Computed values

At the r²SCAN level, BiZr3Te2 (P-62m, no. 189) shows a bulk modulus B of 95 GPa.
According to r²SCAN, Gd2Po2O7 (Fd-3m, no. 227) has a bulk modulus B of 148 GPa.
According to r²SCAN, MgCdSn2P4 (I-4) has a bulk modulus B of 64 GPa.
According to r2SCAN+U, LaCr3O6 (C2/m) has a bulk modulus B of 141 GPa.
According to r2SCAN+U, PtVO4 (C2/m, no. 12) has a bulk modulus B of 130 GPa.
According to GGA-PBEsol, InBi (P-6m2, no. 187) has a bulk modulus B of 41 GPa.
According to GGA-PBEsol, VTc2Si (P4/mmm, no. 123) has a bulk modulus B of 277 GPa.
According to r²SCAN, RbNaMgSb (P4/nmm, no. 129) has a bulk modulus B of 16 GPa.
At the r²SCAN level, Hf8C3N4 (C2/m, no. 12) shows a bulk modulus B of 246 GPa.
At the r²SCAN level, Sc7ZrO4 (P1, no. 1) shows a bulk modulus B of 116 GPa.
According to r2SCAN+D4, HgSe (P-3m1, no. 164) has a bulk modulus B of 35 GPa. When HgSe (F-43m) is measured, the bulk modulus is 48.3 GPa.
According to r2SCAN+rVV10, KTlGa2Te3 (C2/m, no. 12) has a bulk modulus B of 23 GPa.